First-principles data

Compound  Case  Method  Shift of the vacuum level from the unmodified surface (against the potential deep in the slab) [eV]
bare SrO-terminated tetragonal SrTiO3(001) after adsorption of 2.5 HBr per nm²  A = 1.21 nm² per surface cell  r2SCAN+rVV10  3.11